Calculated properties

Formula	Space group	Theory	Result
Sc₄C₂TeSe	P-6m2, No. 187	DFT-r2SCAN	nearest neighbours (Sc–C) 2.35 Å; nearest neighbours (Sc–Se) 2.75 Å; nearest neighbours (Sc–Te) 2.97 Å
Sc₅SeS₄	Immm, No. 71	DFT-r2SCAN	colour CIELAB (L*) 83; colour CIELAB (a*) -6; colour CIELAB (b*) 46; colour CIELAB (C*) 46
Ba₃SnS₅	I4/mcm, No. 140	r2SCAN+rVV10	hole mass (in the ab plane) 1.2 m_e; hole mass (along c) 0.64 m_e
Li₃CeSe₃	R-3, No. 148	DFT-r2SCAN	mean Bader basin volume (Li) 3.9 Å³; mean Bader basin volume (Ce) 21.3 Å³; mean Bader basin volume (Se) 43.8 Å³